{"formula": "calcium hexafluorosilicate", "sg": "R3̄", "lab value": "CaSiF6 (tetragonal): formation enthalpy -2824 kJ/mol (298.15 K)", "xc": "HSE06", "energy of formation [eV/atom]": -3.67}
{"formula": "full-Heusler Ni₂HfSn", "xc": "r2SCAN", "energy of formation [eV/atom]": -0.47}